Computed values

compound, space group, theory, result
BaRhAs2, Fmm2, r²SCAN, interband ε2 (3 eV) 13; interband ε2 (5 eV) 7.2
Sc2Pd3Si, P63/mmc, r²SCAN, interband ε2 (0.5 eV) 75; interband ε2 (0.75 eV) 58; interband ε2 (1 eV) 36; interband ε2 (1.25 eV) 29; interband ε2 (1.5 eV) 24; interband ε2 (2 eV) 21
YMo2Fe2, I4/mmm, r²SCAN, interband ε2 (0.5 eV) 53; interband ε2 (0.75 eV) 43; interband ε2 (1 eV) 30; interband ε2 (1.25 eV) 32; interband ε2 (1.5 eV) 27; interband ε2 (2 eV) 28
Sc8C3NS3, R-3m, r²SCAN, interband ε2 (0.5 eV) 25; interband ε2 (0.75 eV) 9.8; interband ε2 (1 eV) 5.2; interband ε2 (1.25 eV) 3.1; interband ε2 (1.5 eV) 3.7; interband ε2 (2 eV) 6.5
HfZrNi, Cm, r²SCAN, interband ε2 (3 eV) 15; interband ε2 (5 eV) 9.1
YScPdAu, F-43m, r²SCAN, interband ε2 (3 eV) 3.8; interband ε2 (5 eV) 9.3
Mg2PtGe2, C2/m, r²SCAN, interband ε2 (0.5 eV) 49; interband ε2 (0.75 eV) 26; interband ε2 (1 eV) 17; interband ε2 (1.25 eV) 18; interband ε2 (1.5 eV) 16; interband ε2 (2 eV) 18
ScGe3, Pm-3m, r²SCAN, interband ε2 (0.5 eV) 95; interband ε2 (0.75 eV) 43; interband ε2 (1 eV) 36; interband ε2 (1.25 eV) 50; interband ε2 (1.5 eV) 43; interband ε2 (2 eV) 29
W2Mo3Si3, Ibam, r²SCAN, interband ε2 (0.5 eV) 84; interband ε2 (0.75 eV) 79; interband ε2 (1 eV) 61; interband ε2 (1.25 eV) 46; interband ε2 (1.5 eV) 36; interband ε2 (2 eV) 22
ZrAuZn, P6_3/mmc, r²SCAN, interband ε2 (0.5 eV) 43; interband ε2 (0.75 eV) 32; interband ε2 (1 eV) 32; interband ε2 (1.25 eV) 32; interband ε2 (1.5 eV) 28; interband ε2 (2 eV) 24
BaPdZn, P-6m2, r²SCAN, interband ε2 (3 eV) 7.8; interband ε2 (5 eV) 2.0
Zr4PtAl, I422, r²SCAN, interband ε2 (0.5 eV) 128; interband ε2 (0.75 eV) 85; interband ε2 (1 eV) 50; interband ε2 (1.25 eV) 40; interband ε2 (1.5 eV) 33; interband ε2 (2 eV) 16
LaYBi, I4/mmm, r2SCAN+rVV10, interband ε2 (0.5 eV) 52; interband ε2 (0.75 eV) 26; interband ε2 (1 eV) 24; interband ε2 (1.25 eV) 16; interband ε2 (1.5 eV) 12; interband ε2 (2 eV) 13
La2PdAu3, Pmm2, r²SCAN, interband ε2 (0.5 eV) 42; interband ε2 (0.75 eV) 34; interband ε2 (1 eV) 27; interband ε2 (1.25 eV) 21; interband ε2 (1.5 eV) 17; interband ε2 (2 eV) 7.6
Mg6GaAl, Amm2, r²SCAN, interband ε2 (0.5 eV) 154; interband ε2 (0.75 eV) 106; interband ε2 (1 eV) 68; interband ε2 (1.25 eV) 61; interband ε2 (1.5 eV) 36; interband ε2 (2 eV) 16
CaLa3Zn2, P4/mmm, r²SCAN, interband ε2 (0.5 eV) 62; interband ε2 (0.75 eV) 53; interband ε2 (1 eV) 47; interband ε2 (1.25 eV) 35; interband ε2 (1.5 eV) 32; interband ε2 (2 eV) 16